Calculated properties

| compound | symmetry | system | method | result |
|---|---|---|---|---|
| La5As4Bi | I4/mmm, No. 139 | neutral native Bi interstitial (Bi_{i}), 30 atoms per supercell, pure elements as reference | PET-OMat-S (machine-learned potential) | E_f 2.76 eV |
| La3Pt3InSn2 | Amm2, No. 38 | - | r2SCAN+SOC | volume per atom 23.8 Å^3/atom |